First-principles data

Calculations on YAlO3 in Pnma with DD-PBE0 yield a calculated band-gap energy of 8.01 eV.
Calculations on Ga7As6Sb in R3m with BEEF-vdW yield a formation energy of -0.31 eV/atom.